Calculations on 2H-ScCuO2 (P63/mmc) (-2% uniaxial strain along [1-100]) with DFT-PBEsol yield a strain energy of 2.841 meV per atom and an axial stress under uniaxial loading (tensile positive) of -3.626 GPa.
Calculations on HgMg<sub>4</sub>S<sub>2</sub>Se<sub>3</sub> (R3m, rhombohedral) (shear strain of +2.4% between the [11-20] and [0001] directions) with DFT-PBEsol yield a strain energy of 0.625 meV per atom and a σ<sub>shear</sub> of 0.331 GPa.
Calculations on InGaZnO<sub>4</sub> (IGZO) (R3m, rhombohedral) (-3% [11-20] uniaxial strain) with PET-OMat-S (machine-learned potential) yield a strain energy of 5.468 meV per atom and an axial stress under uniaxial loading (tensile positive) of -4.825 GPa.
Calculations on SiP (silicon phosphide) (C2/m, monoclinic) (-1.5% [010] uniaxial strain) with PET-MAD-S 1.6+D3(BJ) (machine-learned potential) yield a strain energy of 2.155 meV per atom and an axial stress under uniaxial loading (tensile positive) of -2.369 GPa.
Calculations on BiRb<sub>2</sub>SbO<sub>4</sub> (C2, monoclinic) ([100] axis strained by +3%, remaining dimensions unchanged) with CHGNet 0.3.0+D3(BJ) (machine-learned potential) yield a strain energy of 1.882 meV per atom and an axial stress under uniaxial loading (tensile positive) of 0.918 GPa.
With DFT-PBEsol, we obtain for Sr<sub>2</sub>P<sub>2</sub>O<sub>7</sub> (strontium pyrophosphate) (C2/m, monoclinic) (shear strain of +1.12% between the [001] and [010] directions) a strain energy of 0.186 meV per atom and a σ<sub>shear</sub> of 0.364 GPa.
Calculations on Al<sub>6</sub>As<sub>5</sub>Sb (P3m1, trigonal) (ε<sub>biax</sub> = +3% in the (0001) plane, all other strains zero) with GFN1-xTB (tight binding) yield a strain energy of 17.56 meV per atom and a mean in-plane normal stress in the tension-positive convention of 3.860 GPa.
Calculations on In<sub>5</sub>PSb<sub>4</sub> (R3m, rhombohedral) (ε<sub>biax</sub> = -3% in the (0001) plane) with MACE-MPA-0 (machine-learned potential) yield a strain energy of 17.71 meV per atom and a mean in-plane normal stress in the tension-positive convention of -2.819 GPa.
Calculations on Al<sub>3</sub>InP<sub>2</sub>As<sub>2</sub> (Amm2, orthorhombic) (+1.2% [100] uniaxial strain) with PET-OMat-S (machine-learned potential) yield a strain energy of 1.033 meV per atom and an axial stress under uniaxial loading (tensile positive) of 1.170 GPa.
With DFT (LDA), we obtain for TiZrS<sub>4</sub> (P-3m1, trigonal) (ε<sub>biax</sub> = -2.25% in the (0001) plane, all other strains zero) a strain energy of 12.40 meV per atom and a mean in-plane normal stress in the tension-positive convention of -4.288 GPa.
Calculations on AlNbO<sub>4</sub> (aluminum niobate) (Pnc2, orthorhombic) (+1.6% [100] uniaxial strain) with SevenNet-0 (machine-learned potential) yield a strain energy of 2.120 meV per atom and an axial stress under uniaxial loading (tensile positive) of 4.056 GPa.
With MACE-MPA-0 (machine-learned potential), we obtain for BiLi<sub>4</sub>K<sub>2</sub>Sb (Pmm2, orthorhombic) (-1.5% [001] uniaxial strain) a strain energy of 0.274 meV per atom and an axial stress under uniaxial loading (tensile positive) of -0.206 GPa.